## orthorhombic Al2Mo3Si4 (C222, orthorhombic)
r2SCAN meta-GGA results
bulk modulus: 198 GPa

## cubic GaHfCu2 (Fm-3m, cubic)
r2SCAN meta-GGA results
bulk modulus: 149 GPa

## HfZrPt6 (P63/mmc)
r2SCAN meta-GGA results
bulk modulus: 246 GPa

## tetragonal Cu2BaO2 (I4_1/amd, tetragonal)
r2SCAN+U+rVV10 results
bulk modulus: 80 GPa